Calculations on TiPt2Ni (P4/mmm) with DFT (LDA) yield a volume of 13.4 Å³ per atom.
Calculations on Ag2 La1 Y1 (Fm-3m, cubic) with DFT-HSE06 yield a density of states within about 0.2 eV of the Fermi level of 0.526 states/eV per atom and a mean Fermi velocity of 4.934 10⁵ m/s.
With DFT (LDA), we obtain for Hg3 I3 N1 (Pm, monoclinic) a formation energy of -0.13 eV per atom.
With DFT-PBEsol, we obtain for ordered Sn₀.₅Ge₀.₁₂₅Si₀.₃₇₅ (R3m, rhombohedral) (sheared by +4.5% between the [1-100] and [0001] axes) (remark: doubtful) a density of states within about 0.2 eV of the Fermi level of 0.227 states/eV per atom.
With r2SCAN-L, we obtain for ordered SrS₀.₅Se₀.₅ (R3m, rhombohedral) an energy relative to the P4/mmm structure of 84.25 meV/atom.
Calculations on MgCuAl4 (C2/m) with EAM (force field) yield a shear modulus (Hill average) of 24.74 GPa, a Young's modulus (Hill average) of 68.62 GPa, a Poisson's ratio (Hill average) of 0.387, a longitudinal speed of sound in a polycrystal of 6.413 km/s, a transverse speed of sound in a polycrystal of 2.755 km/s and an elastic Debye temperature of 363.1 K.
With MS1, we obtain for ordered HfTa₀.₅Nb₀.₅Ge (P-4m2, tetragonal) a theoretical band gap of 0.00 eV.
Calculations on O4 Sn1 Ti1 (I4₁/amd, tetragonal) with DFT (LDA) yield a volume of 11.7 Å³ per atom.